DFT results

formula  symmetry  case  theory  remark  maximum zone-center phonon frequency (no LO-TO splitting) [cm-1]  experimental value
tetragonal In2PAs  No. 115  -  PBE+D3(BJ)  without LO-TO splitting  295  -
hexagonal LuFe6Ge3Si3  No. 187  -  SevenNet-l3i5 (machine-learned potential)  without LO-TO splitting  397  -
hexagonal HfSiC2  No. 186  (10-10) in-plane biaxial strain of +1.5%  r²SCAN  without LO-TO splitting  834  -
zinc-blende AlP  F-43m  -  DFT-LDA  without LO-TO splitting  439  zone-centre TO phonon = 439.4 cm⁻¹ (zincblende, single crystal)
tetragonal SrCaZr2O6  No. 123  -  SevenNet-0 (machine-learned potential)  without LO-TO splitting  793  -
MgCd2SSe2  Imm2  -  DFT-LDA  doubtful; without LO-TO splitting  348  -
InGaAlAs3  P3m1  -  GFN1-xTB (tight binding)  without LO-TO splitting  325  -
rhombohedral TiTa2NbN4  No. 160  -  PET-MAD-S 1.6 (machine-learned potential)  without LO-TO splitting  589  -